Simulation summary

1. MgN₄Sc₂Si (I4̄2m, tetragonal): GGA-PBEsol electron effective mass 0.88 electron masses
2. HgPbTe₂ (P6₃mc, hexagonal): GGA-PBEsol volume 39.8 Å³ per atom
3. Co₄FePt₆Zn (Pmm2, orthorhombic): HSEsol calculated band gap 0.00 eV
4. ordered Ta₁.₂₅Nb₀.₇₅MnIn (I4mm, tetragonal), pressure: 2.5 GPa: GGA-PBEsol volume 16.4 Å³ per atom
5. AgAuB2S4 (I-4): HSE density 5.908 g/cm³, mean distance to the nearest neighbour 2.089 Å, lattice constant a 5.397 Å, lattice constant c 8.774 Å, mean distance from the Au site to its 4 nearest neighbours 2.514 Å
6. C₉H₉ClO₃ (P2₁, monoclinic): RS-DDH calculated smallest direct gap 6.070 eV
7. Na₄O₅U (I4/m, tetragonal), +0.75% axial strain in the [001] direction: PET-OMat-S (machine-learned potential) energy relative to the unstrained cell 0.294 meV/atom, uniaxial stress, positive in tension 0.889 GPa
8. Au₄RuSc₅ (P4/mmm, tetragonal): DFT-LDA (remark: doubtful: it includes the strain energy of another functional's geometry) formation energy -0.82 eV per atom
9. Cu₃Ni₂Pd₄Sn₃ (P3m1, trigonal): PET-OMat-S (machine-learned potential) lowest optical phonon at the zone centre (negative if imaginary) 23.01 cm⁻¹
10. K2PdCd2Cl8 (C2/m): GGA-PBEsol formation energy -1.26 eV per atom
11. Ir₇Nb₅ (Pmm2, orthorhombic): PET-OMat-S (machine-learned potential) volume 15.9 Å³ per atom
12. ordered In₀.₆₂₅Ga₀.₃₇₅Bi (C2/m, monoclinic): r2SCAN+SOC (remark: doubtful) density of states within about 0.4 eV of the Fermi level 0.501 states/eV per atom
13. O₁₅SrV₁₀ (Cmce, orthorhombic): HSE (remark: doubtful) magnetic moment 0.23 μB per atom
14. americium oxychloride (P4/nmm, tetragonal): AM05+U largest spin moment on one atom 6.116 μB
15. Be₃HgS₄ (P4̄3m, cubic): HSE formation energy -0.82 eV per atom
16. C2As2F12N2Te4 (P21/c), at 2 GPa: HSE06+D3(BJ) volume 16.7 Å³ per atom
17. PdTa₄ (I4/m, tetragonal): MACE-MPA-0 (machine-learned potential) volume 17.6 Å³ per atom
18. InAuAs2 (C2/m), +1.6% biaxial strain in the (001) plane: vdW-DF2 density of states within about 0.2 eV of the Fermi level 0.246 states/eV per atom, mean Fermi velocity 8.405 10⁵ m/s
19. Ag₃C₆CdKN₆ (P312, trigonal): GGA-PBEsol (remark: doubtful: it relaxed to a cell whose proportions differ from the given one's by over 8%) volume 19.5 Å³ per atom
20. Al₂CdFeRh₄ (P4/mmm, tetragonal): GGA-PBEsol bulk modulus 204 GPa
21. Cl₂O₂Te (P4/mmm, tetragonal): PBEsol+D3 density of states within about 0.2 eV of the Fermi level 0.099 states/eV per atom
22. Li₃SSe₃V (R3m, rhombohedral): MS-B86bl formation energy -1.03 eV per atom
23. AgFe₂SbTe₄ (Aem2, orthorhombic): r²SCAN (remark: not the ground state) density 5.582 g/cm³, mean distance to the nearest neighbour 2.671 Å, lattice constant a 8.915 Å, lattice constant b 8.943 Å, lattice constant c 12.71 Å
24. As₃Ga₇N₂P₂ (R3m, rhombohedral), +1.2% [0001]/[11̄00] shear strain: GGA-PBEsol energy relative to the unstrained cell 0.354 meV/atom, shear stress 0.512 GPa